r2SCAN+rVV10 run on bare Cu(111), full inhibitor layer of diethyl sulfide (bound by Et2S → C4H9S* + ½ H2), 1.48 nm² cell, 2.7 molecules per nm² (remark: the full layer is unfavourable at 200 °C and 100 Pa) finished: ⟨d(C–Cu)⟩ for bonds to the surface = 2.01 Å, ⟨d(S–Cu)⟩ for bonds to the surface = 2.37 Å, Bader charge of the largest adsorbed moiety of a molecule, averaged over the molecules = -0.33 e, supercell dipole moment change from the uninhibited surface, positive when the positive end points to the vacuum = 1.51 e Å
r2SCAN-D4//ωB97X-D3(BJ) run on the reactant complex of the gas-phase oxidative addition RhCl(PF3) + H2O → RhH(OH)Cl(PF3), triplet (remark: not checked against measurements) finished: H_rel (298 K, separated reactants as zero) = -64.9 kJ/mol
binary-encounter-Bethe (BEB) theory on Hartree-Fock orbitals with an ωB97M-V threshold run on gaseous YMe3, name: trimethylyttrium (remark: not checked against measurements; Hartree-Fock's electronic state may differ from DFT's) finished: rate coefficient for ionization by electron impact (Maxwell–Boltzmann distribution, k_BT_e = 2 eV) = 8.1e-16 m³/s, rate coefficient for ionization by electron impact (Maxwell–Boltzmann distribution, k_BT_e = 3 eV) = 5.2e-15 m³/s, rate coefficient for ionization by electron impact (Maxwell–Boltzmann distribution, k_BT_e = 5 eV) = 2.8e-14 m³/s, rate coefficient for ionization by electron impact (Maxwell–Boltzmann distribution, k_BT_e = 10 eV) = 1.2e-13 m³/s
PBEsol run on HfCuSi2 in P4/nmm, r2SCAN structure finished: ballistic conductance per unit area across the (001) plane = 0.404 ×10¹⁵ S/m², ballistic conductance per unit area across the (100) plane = 0.556 ×10¹⁵ S/m², ballistic conductance per unit area across the (110) plane = 0.511 ×10¹⁵ S/m², ballistic conductance per unit area across the (101) plane = 0.545 ×10¹⁵ S/m², ballistic conductance per unit area across the (111) plane = 0.512 ×10¹⁵ S/m²
r2SCAN+rVV10 run on hydroxylated bixbyite-type In₂O₃(111) (3.4 bridging OH nm⁻²), band of the O-H stretch of OH bonded to two In (one mode per cell) at the reacting site before the step O-H* + HfCl4 → O-HfCl3* + HCl, cell covering 1.8 square nanometres (remark: not checked against measurements) finished: I_IR per cell (E ⊥ surface) = 12 km/mol
ωB97M-V/SMD//B3LYP-D4 run on the aqueous cleavage of the Si-Ge bond of SiH(SiH3)2-GeH3 (a cluster model of SiGe) by water, 3 further explicit waters, in pure water, direct path with no adduct (remark: this method missed its lab check; ωB97M-V's barriers for Ge and SiGe are far above those from measured etch rates) finished: gas-phase electronic contribution to ΔG‡ at 25 °C = 130.5 kJ/mol, ΔΔG‡_solv (continuum model, 25 °C) = -35.3 kJ/mol, contribution of the zero-point energy change to the free energy of activation at 25 °C = -3.1 kJ/mol, thermal enthalpy contribution to ΔG‡ at 25 °C = 1.2 kJ/mol, −TΔS‡ at 25 °C = 40.3 kJ/mol
ωB97M-V/SMD//B3LYP-D4 with 12 explicit outer waters and a learned potential's vibrations run on aqueous conversion of [Cu(CH4N2O)(H2O)2]⁺ (T-shaped, singlet, ligand bound by 1 carbonyl O) to [Cu(CH4N2O)(H2O)]⁺ (linear, singlet, ligand bound by 1 carbonyl O), balanced by liquid water; ligand, in any protonation state: urea (remark: not checked against measurements; unsure by about 10 kJ/mol) finished: standard Gibbs free energy change at 25 °C = 25.0 kJ/mol
ωB97X-D3(BJ) run on gaseous TiCl(NH2)2⁺, singlet, cation of: diamidochlorotitanium finished: zero-point energy E_ZP = 1.420 eV, lowest harmonic vibrational wavenumber = 65 1/cm, highest vibrational frequency in the harmonic approximation = 3593 1/cm
ωB97M-V//r2SCAN+rVV10 run on (010) surface of fluorinated β-Ga₂O₃, 11.6 F atoms/nm², reaction Ga* + 3 F* + iPrOH(g) → Ga vacancy + GaF2(OiPr)(g) + HF(g) at a top Ga atom (originally bonded to 3 F and 2 O), simulation cell with a 1.37 nm² cross-section parallel to the surface (remark: r2SCAN+rVV10 missed its lab check on which materials etch; the surface is metastable, as it has a lower form) finished: energy of the overall reaction per atom removed = 5.04 eV
RPBE-D3//r2SCAN+rVV10 run on acetone adsorbed on amorphous SiO2 with 4.1 F per nm², undissociated, 0.69 molecules/nm² (remark: not checked against measurements; one small patch, and a learned potential made the glass; the surface is metastable, as it has a lower form; at best metastable, as a reacted form is lower in r2SCAN+rVV10) finished: E_ads (negative for stable adsorption) = -0.46 eV
transition-state theory on rev-vdW-DF2//r2SCAN+rVV10 run on a-HfO₂ slab with 6.7 surface OH per nm², reaction O-H* + Ru(EtCp)2 → O-Ru(EtCp)* + EtCpH (Ru(EtCp)2 = bis(ethylcyclopentadienyl)ruthenium) at a full inhibitor layer of (dimethylamino)trimethylsilane (bound by SiMe3(NMe2) + H* → SiC3H9* + C2H7N; 2.5 per nm²), less one molecule per cell,, 1.19 nm² supercell, gas pressure 10 Pa (remark: not checked against measurements; from a constrained structure, not a true saddle; one patch of a glass that a learned potential made; with estimated vibrations) finished: activation energy for reaction out of the adsorbed state from the Arrhenius equation at 250 °C = 2.35 eV, log10[k(250 °C)/s⁻¹] for the adsorbed precursor state reacting = -10.1, base-10 logarithm of the reverse rate coefficient in s⁻¹ at 250 °C = 8.9, log10 of the reactive sticking coefficient at 250 °C = -20.7
r2SCAN run on amorphous phase of In-Ga-Zn-O with 3:2:1 cation stoichiometry, O atom (bonded to 1 In, 1 Ga and 1 Zn; 1.93 Å from the defect) at interstitial H (charge -1; as a hydroxyl; nearest metals Zn at 2.3 Å, In at 2.5 Å, Ga at 2.6 Å, In at 2.8 Å and In at 3.4 Å) (remark: not checked against measurements; a learned potential made the glass; it may ionize in a larger cell; metals trap two of the electrons, and in HSE06 such forms are almost never as stable as charge +1; without the cell's charged background, about 0.2 eV higher per unit of positive charge; with the core hole its sign may differ) finished: initial-state oxygen 1s core-electron binding energy minus its mean value in the film without defects = -0.46 eV, initial-state ΔBE(O 1s) vs. the same atom without the defect = 0.27 eV
r2SCAN on HSE06 geometries run on diamond cubic Si in Fd-3m, C on Si's site next to interstitial C, charge -1, spin 1/2, about C2v symmetry, nucleus: Si with 4 Si at 2.34 to 2.36 Å, 5.49 Å from the atom with the most spin, mean of 4 alike (remark: the isotropic part lacks core polarization) finished: A_iso(²⁹Si) = -10.5 MHz, silicon-29 dipolar hyperfine coupling constant (A∥ − A_iso)/2 = -0.92 MHz
HISS run on nitrogen substituting for oxygen in amorphous indium gallium oxide with In:Ga = 1:2, avg. over sites (remark: a learned potential made the glass; not checked against measurements, and a related check on crystals missed; a single hole may be bound too weakly) finished: donor level (+1/0) below E_c = 1.48 eV, acceptor level (0/-1) below E_c = 1.44 eV, donor level (+1/0) above E_v = 2.41 eV, acceptor level (0/-1) above E_v = 2.45 eV
HSE06 run on InGaZnO4 in P2/m, Al on Ga's site next to Zn on Ga's site, Ga and Zn ordered in rows, charge 0, spin 1/2, about Cs symmetry, nucleus: O with 1 Al at 1.88 Å and 3 In at 2.23 to 2.27 Å, 2.6 Å from the atom with the most spin finished: Fermi contact hyperfine coupling a_iso of ¹⁷O = -6.38 MHz, A_dip(¹⁷O) (A∥ = A_iso + 2A_dip) = -9.35 MHz, eQV_zz/h at the ¹⁷O nucleus = -1.23 MHz, η = 0.65, atomic spin population (Voronoi partitioning) = 0.052 electrons, l = 0 projected spin population in the atom's PAW sphere = 0.001 electrons
scalar-relativistic r2SCAN run on isolated neutral Ca–Ti atom pair, lowest unrestricted SCF solution located finished: 2M_S at R = 0.5 Å = 0.00, 2M_S at R = 0.6 Å = 0.00, 2M_S at R = 0.7 Å = 0.00, 2M_S at R = 0.8 Å = 2, 2M_S at R = 1 Å = 4, 2M_S at R = 1.1 Å = 4
r2SCAN-D4//ωB97X-D3(BJ) run on ionizing collision of an electron with a free MoSCl₃ molecule producing MoCl₃ + S⁺ + 2e (remark: not checked against measurements) finished: thermochemical threshold at 0 K = 14.70 eV
HSE06 on r2SCAN geometries run on β-Ga2O3 (C2/m) with H on 1.67% of the O sites (9.5×10²⁰ cm⁻³), periodic array of neutral dopants, site beside 3 Ga (1 of them tetrahedral), at the undoped r2SCAN lattice, site symmetry m, no spin-orbit coupling (remark: this method missed its lab check; another form is close in energy, and other methods may prefer it) finished: Burstein–Moss shift of the undoped host at the same electron concentration in the rigid-band approximation = 1.058 eV, optical effective mass m*_opt from rigidly filling the undoped host's conduction band with as many electrons = 0.413 m_e, unscreened plasma frequency ħω_p (rigid-band model of the undoped host, same electron density) = 1.78 eV
r2SCAN+rVV10 run on one Mn atom on free-standing monolayer h-BN with a divacancy, at the transition state for passing through finished: ΔE_def(sheet) = 0.92 eV
B3LYP-D4/C-PCM run on F⁻-induced Si–C bond rupture in Si(OH)F₂-CH₂SiH₃ (a molecular model of SiC or SiCO) in aqueous media, 3 additional explicit water molecules, 1 M etchant, associative mechanism (remark: this method missed its lab check) finished: Gibbs free energy rise ΔG (25 °C, between the two barrier-defining points of ωB97M-V) = 166.4 kJ/mol
HISS run on defect complex V_O + 2 H near the heterointerface of an amorphous Al₂O₃ film on amorphous InGaZn₄O₇, 0.2 Å from interface 2 on the amorphous InGaZn₄O₇ side (remark: one site in one model; the passivant doesn't stay bonded at the defect; includes a wider rearrangement of the stack; the same calculation in HSE06 missed its lab check) finished: trap energy E_T − E_V for the +4/+2 transition, with respect to the a-InGaZn₄O₇ valence band = 2.80 eV
r2SCAN run on hydrogen interstitial (H_i) in amorphous In-Zn oxide with In:Zn = 2:1, two H–In bonds (1.81 Å, 1.82 Å), first O neighbour of H at 2.50 Å, defect in the -1 charge state (remark: a learned potential made the glass; this method's wavenumbers just missed their lab check) finished: top harmonic frequency among the H vibrations = 1842 1/cm, Bader charge of H = -0.43 e
HSE06 run on an O dangling bond (backed by one Si) with Cl in place of the O near the interface of SiO2 on Si(001) (model 3), 5.4 Å into the amorphous SiO2 from interface 1 (remark: one site in one model; not checked against measurements) finished: passivation reaction energy (negative if exothermic) exchanging atoms with Cl2 molecules and O2 molecules (Fermi level at mid-gap of Si) = -0.51 eV
CCSD(T)//PBE0-D3(BJ) run on gas-phase reaction PH2(OMe) → PH3 + HCHO (remark: not checked against measurements) finished: enthalpy of reaction at 298 K = 78.4 kJ/mol
r2SCAN run on hexagonal La2O3 in P-3m1, interstitial Ru finished: shortest Ru–O bond length, q = +6 = 1.91 Å, shortest Ru–O bond length, q = +5 = 1.98 Å, shortest Ru–O bond length, q = +3 = 2.13 Å, shortest Ru–O bond length, q = +2 = 2.18 Å, shortest Ru–O bond length, q = +1 = 2.20 Å, shortest Ru–O bond length, q = 0 = 2.11 Å
RPBE run on Ta at the Σ9 symmetric tilt boundary with GB plane (114) and tilt axis [11̄0] in bcc Mo, one segregated atom for every 0.84 nm² of boundary (remark: only its sign in r2SCAN was checked against measurements) finished: Rice-Wang strengthening energy per solute atom (positive = strengthening, negative = embrittling), solute in its most stable site on either fracture surface = 0.44 eV
r2SCAN+rVV10//rev-vdW-DF2 run on the reaction TaCl5* + AlI3* → AlClI3* + TaCl4* on Al-terminated Al3Ta(110) (remark: this method puts whole depositions too far uphill; a bond is so stretched that an adsorbate may be little more than its pieces; the program warned about an electronic state) finished: reaction energy relative to isolated adsorbed species, without coadsorbate interactions = -0.21 eV
harmonic transition-state theory on r2SCAN+rVV10//rev-vdW-DF2 run on bond cleavage in adsorbed COOH yielding CO₂* + H* on the Mo/Si termination of tetragonal MoSi₂(110) (remark: the same calculation in rev-vdW-DF2 missed its lab check on barriers) finished: decadic logarithm of the forward rate coefficient in s⁻¹ at 200 °C = 5.9, decadic logarithm of the forward rate coefficient in s⁻¹ at 300 °C = 7.2, decadic logarithm of the forward rate coefficient in s⁻¹ at 400 °C = 8.2, log10 of the reverse rate coefficient in s⁻¹ per surface site at 300 °C, for unit coverages of the reacting species = 1.9
PBEsol run on Σ5 (310)[001] symmetric tilt coincidence-site-lattice boundary in CsCl-type NiAl with Cu occupying the Ni site, one segregated atom for every 0.78 nm² of boundary (remark: not checked against measurements) finished: Rice-Wang strengthening energy per solute atom (positive = strengthening, negative = embrittling), solute in its most stable site on either fracture surface = -0.50 eV
rev-vdW-DF2 run on sublimation 1/2 Ga2(tBu)2(NEtMe)2Cl2(s) → GaC7ClH17N(g), hypothetical P4̄21c molecular crystal with 4 formula units in the primitive cell, packing taken from the Al analog (remark: this method missed its lab check on differences between like compounds; this functional's sublimation energies depend on the pseudopotentials) finished: ΔE_sub (static, no vibrations) = 158.0 kJ/mol, molar enthalpy of sublimation at T = 298 K, taken as the electronic sublimation energy minus 2RT = 153.0 kJ/mol
B2GP-PLYP-D3(BJ)//ωB97X-D3(BJ) run on gas-phase ion-pair formation e⁻ + ZnMe(iPr) → ZnMe⁻ + iPr⁺ + e⁻ (remark: not checked against measurements) finished: thermochemical threshold at 0 K = 9.18 eV
ωB97M-V//ωB97X-D3(BJ) run on gaseous MoCl3(NH2), name: amidotrichloromolybdenum (remark: not checked against measurements) finished: vertical ionization energy = 8.47 eV, adiabatic IE = 8.15 eV, vertical electron affinity EA_v = 1.63 eV, electron affinity (adiabatic) = 2.51 eV, vertical detachment energy of the anion = 3.44 eV